Calculated properties

## aqueous cleavage of the Si-O bond of Si-OH at a corner of the cage Si4O6, whose other corners bear H (a cluster model of SiO2) by HF2⁻, associative pathway, 3 additional explicit waters, etchant concentration 1 mol/L
r²SCAN-D4/SMD//B3LYP-D4 results
remark: this method missed its lab check; the change with temperature is unreliable
decadic logarithm of the Eyring–Polanyi rate per bond in s⁻¹ at 80 °C with etchant at 1 mol dm⁻³: 7.2

## wet-etch reaction in which liquid water breaks the Si-Si bond of silicon modeled as a Si(SiH3)F2-SiH3 cluster, 2 additional explicit water molecules, pure water, associative mechanism
r²SCAN-D4/SMD//B3LYP-D4 results
remark: this method missed its lab check; the change with temperature is unreliable
per-bond log10 TST rate (rate in s⁻¹) in water alone at T = 80 °C: -1.2
per-bond log10 TST rate (rate in s⁻¹) in water alone at T = 160 °C: -0.2

## the aqueous cleavage of the Ti-N bond of TiF3-NH2 (a cluster model of the oxidised surface of a nitride of Ti) by HO2⁻ (keeping its O-O bond), 3 further explicit waters, etchant at 1 mol/L, a path on which the metal first binds the new group
ωB97M-V/C-PCM//B3LYP-D4 results
remark: this method missed its lab check; the change with temperature is unreliable; the metal has fewer neighbors than in many solids, so may react far more easily than its film; the metal may hold too few waters; ωB97M-V's barriers on metals are below measured ones
decadic logarithm of the Eyring–Polanyi rate per bond in s⁻¹ at 80 °C with etchant at 1 mol dm⁻³: 8.1

## Hf–O bond cleavage by HF in the hafnium silicate cluster model Hf(OH)3-OSi(OH)3 in aqueous solution, microsolvated by 3 extra waters, 1 mol/L etchant, metal binds the entering ligand first
r²SCAN-D4/SMD//B3LYP-D4 results
remark: this method missed its lab check; the metal has fewer neighbors than in many solids, so may react far more easily than its film; the metal may hold too few waters; ωB97M-V's barriers on metals are below measured ones; forms with a further bridge, which can be much lower, were left out
decadic logarithm of the Eyring–Polanyi rate per bond in s⁻¹ at 25 °C with etchant at 1 mol dm⁻³: 3.3

## HF-induced Si–Si bond scission in the silicon model cluster SiH2(SiH3)–SiH3 in the aqueous phase, associative pathway, 6 additional explicit waters, etchant concentration 1 mol/L
r²SCAN-D4/SMD//B3LYP-D4 results
remark: this method missed its lab check; the change with temperature is unreliable
decadic logarithm of the Eyring–Polanyi rate per bond in s⁻¹ at 80 °C with etchant at 1 mol dm⁻³: -4.1

## Si(OH)3-NHSiH3 + H2O reaction in aqueous solution (Si–N cleavage, silicon nitride cluster model), 2 additional explicit water molecules, pure water, associative mechanism
ωB97M-V/C-PCM//B3LYP-D4 results
remark: this method missed its lab check; the change with temperature is unreliable; ωB97M-V's Si-N barriers are far below those from measured etch rates
per-bond log10 TST rate (rate in s⁻¹) in water alone at T = 80 °C: -2.9
per-bond log10 TST rate (rate in s⁻¹) in water alone at T = 160 °C: -1.8

## H2F3⁻ attack on the Si-O bond of Si(OH)2-O in the Si(OH)2O(SiH2O)4 ring, a cluster model of SiO2, in water, associative pathway, 3 additional explicit waters, etchant concentration 1 mol/L
r²SCAN-D4/SMD//B3LYP-D4 results
remark: this method missed its lab check; the change with temperature is unreliable
decadic logarithm of the Eyring–Polanyi rate per bond in s⁻¹ at 80 °C with etchant at 1 mol dm⁻³: 6.7

## Si–Si bond-breaking reaction in H2O solution between the NH2O⁻ anion and an edge SiF2-Si unit of the H-saturated Si10 cage representing a silicon (100) facet, associative pathway, 3 additional explicit waters, etchant concentration 1 mol/L
ωB97M-V/C-PCM//B3LYP-D4 results
remark: this method missed its lab check; the change with temperature is unreliable
decadic logarithm of the Eyring–Polanyi rate per bond in s⁻¹ at 80 °C with etchant at 1 mol dm⁻³: 6.6

## the aqueous cleavage of the Si-Si bond of SiH2(OH)-SiH3 (a cluster model of silicon) by HF2⁻ with NH4⁺, 3 further explicit waters, etchant at 1 mol/L, its parts already together, associative path
LC-ωPBE-D3(BJ)/SMD//B3LYP-D4 results
remark: this method missed its lab check; the change with temperature is unreliable; rough, as its top isn't a saddle
log10(k_Eyring/s⁻¹) per bond at 80 °C with 1 mol/L pre-associated etchant: -1.9

## H2SO4-facilitated splitting of the Si–N linkage of SiF3-NHSiH3 (a molecular model of silicon nitride) by water in aqueous media, associative mechanism, 3 additional explicit waters, preformed etchant complex at 1 mol/L
r²SCAN-D4/SMD//B3LYP-D4 results
remark: this method missed its lab check; the change with temperature is unreliable; rough, as its top isn't a saddle; ωB97M-V's Si-N barriers are far below those from measured etch rates
log10(k_Eyring/s⁻¹) per bond at 80 °C with 1 mol/L pre-associated etchant: 6.5
log10(k_Eyring/s⁻¹) per bond at 160 °C with 1 mol/L pre-associated etchant: 5.9

## aqueous cleavage of the Si-O bond of Si(CH=CH2)(CH3)2-OSiH3 (a cluster model of a silylated oxide or low-k film) by HF, associative pathway, 3 additional explicit waters, etchant concentration 1 mol/L
ωB97M-V/C-PCM//B3LYP-D4 results
remark: this method missed its lab check; the change with temperature is unreliable
decadic logarithm of the Eyring–Polanyi rate per bond in s⁻¹ at 80 °C with etchant at 1 mol dm⁻³: -5.5

## HF2⁻-mediated Si–N bond breaking in the Si(NH2)3-NH2 cluster model of silicon nitride in water, etchant at 1 mol/L, no additional explicit waters, associative path
PBE0-D3(BJ)/SMD//B3LYP-D4 results
remark: this method missed its lab check; the change with temperature is unreliable; with so few waters the barrier may be far off; ωB97M-V's Si-N barriers are far below those from measured etch rates
decadic logarithm of the Eyring–Polanyi rate per bond in s⁻¹ at 80 °C with etchant at 1 mol dm⁻³: 1.1

## wet-etch reaction in which liquid water breaks the Si-Si bond of silicon modeled as a Si(OH)3-SiF3 cluster, 3 additional explicit water molecules, pure water, associative mechanism
r²SCAN-D4/SMD//B3LYP-D4 results
remark: this method missed its lab check; the change with temperature is unreliable
per-bond log10 TST rate (rate in s⁻¹) in water alone at T = 80 °C: 2.9
per-bond log10 TST rate (rate in s⁻¹) in water alone at T = 160 °C: 3.3

## Ga-As bond breaking by HCl(aq) in GaAs modeled as a Ga(OH)2(H2O)-AsH2 cluster, extra explicit H2O: 3, etchant: 1 mol/L, preassociated, pathway: metal binds incoming ligand first
DLPNO-CCSD(T)/CBS//B3LYP-D4 plus ωB97M-V/SMD solvation results
remark: this method missed its lab check; the change with temperature is unreliable; the metal has fewer neighbors than in many solids, so may react far more easily than its film; the metal may hold too few waters; ωB97M-V's barriers on metals are below measured ones
log10(k_Eyring/s⁻¹) per bond at 80 °C with 1 mol/L pre-associated etchant: -0.3

## reaction of the NH2O⁻ anion with Ge(OH)3–SiH3 (model compound for SiGe) that cleaves the Ge–Si linkage in water, associative pathway, 3 additional explicit waters, etchant concentration 1 mol/L
LC-ωPBE-D3(BJ)/SMD//B3LYP-D4 results
remark: this method missed its lab check; the change with temperature is unreliable; B3LYP-D4 and ωB97M-V disagree, so the saddle may be misplaced; ωB97M-V's barriers for Ge and SiGe are far above those from measured etch rates
decadic logarithm of the Eyring–Polanyi rate per bond in s⁻¹ at 80 °C with etchant at 1 mol dm⁻³: -4.6

## the aqueous cleavage of the Sn-O bond of Sn(OH)3-OSn(OH)2CH3 (a cluster model of a tin-oxo resist) by H2O2 (keeping its O-O bond), 3 further explicit waters, etchant at 1 mol/L, a path on which the metal first binds the new group
PBE0-D3(BJ)/SMD//B3LYP-D4 results
remark: this method missed its lab check; the metal has fewer neighbors than in many solids, so may react far more easily than its film; the metal may hold too few waters; ωB97M-V's barriers on metals are below measured ones; forms with a further bridge, which can be much lower, were left out
decadic logarithm of the Eyring–Polanyi rate per bond in s⁻¹ at 25 °C with etchant at 1 mol dm⁻³: 5.2